Tl₂CeNpO₆ (space group Fm3̄m)
functional: r²SCAN
cell volume per atom: 16 Å^3/atom